| compound | system | theory | remark | nuclear quadrupole coupling constant C_Q of ¹⁷O [MHz] |
|---|---|---|---|---|
| low-density a-InGaZnO$_4$ (ρ = 5.24 g/cm³) | O atom (bonded to 2 Ga and 2 Zn; 3.87 Å from the defect) at an O vacancy (charge +2; the missing O was bonded to 1 Ga and 3 Zn; nearest metals Zn at 1.8 Å, Ga at 2.0 Å, Zn at 2.8 Å, Zn at 2.8 Å and In at 3.5 Å) | LAK on r2SCAN geometries | such values missed their lab check; a learned potential made the glass; includes a lasting rearrangement of the glass | 2.56 |